* BaSrAl2Ge2N6 (Pc), (010) surface: DD-RSH-CAM, as a correction to r2SCAN electron affinity by DD-RSH-CAM 0.36 eV, ionisation energy by DD-RSH-CAM at the most stable face 5.03 eV